Computed values

Be₃HgS₂Se₂ (Pmm2), -0.8% biaxial strain in the (001) plane | HISS | theoretical smallest direct gap: 2.793 eV
KGeP (P3m1) | HSE06 | theoretical smallest direct gap: 1.439 eV
Al₂BN₂P (Imm2), on the lattice of Ga2BN2P | PBEsol+D3 | theoretical smallest direct gap: 1.393 eV
ZnAl₂GeO₆ (R3) | HSE06 | theoretical smallest direct gap: 5.660 eV